{"formula": "amorphous InGaZnO4 of low density (5.53 g/cm³)", "case": "O atom (bonded to 1 In, 1 Ga and 1 Zn; to 2 In, 1 Ga and 1 Zn without the defect; 3.47 Å from the defect) at an O vacancy holding two H (charge 0; as two H on metals; the missing O was bonded to 3 In and 1 Ga; nearest metals Ga at 1.9 Å, In at 2.3 Å, In at 2.4 Å, In at 2.8 Å and In at 3.6 Å)", "xc": "LAK on r²SCAN geometries", "remark": "such values missed their lab check; a learned potential made the glass; includes a lasting rearrangement of the glass", "¹⁷O quadrupole coupling constant (C_Q) [MHz]": 3.25}
{"formula": "In-Ga-Zn oxide (amorphous, 3:1:2 metal atomic ratio)", "case": "O atom (bonded to 1 In, 1 Ga and 2 Zn; 3.38 Å from the defect) at an O vacancy (charge 0; the missing O was bonded to 1 In, 1 Ga and 2 Zn; nearest metals Ga at 1.7 Å, Zn at 1.8 Å, Zn at 1.9 Å, In at 2.6 Å and Ga at 3.3 Å)", "xc": "LAK on r²SCAN geometries", "remark": "such values missed their lab check; a learned potential made the glass", "¹⁷O quadrupole coupling constant (C_Q) [MHz]": -2.68}
{"formula": "In-Ga-Zn oxide (amorphous, 2:2:1 metal atomic ratio)", "case": "O atom (bonded to 2 In and 1 Ga at 1.87 to 2.16 Å), defect-free quenched configuration #5", "xc": "HSE06 on r²SCAN geometries", "remark": "such values missed their lab check; a learned potential made the glass", "¹⁷O quadrupole coupling constant (C_Q) [MHz]": 5.02}